Computed values

Within rev-vdW-DF2, DMAC (AlMe2Cl) on bare Ag(111) (molecular adsorption, coverage 0.87 nm⁻²) is found to have a shortest bond from adsorbate Cl to surface Ag of 2.71 Å.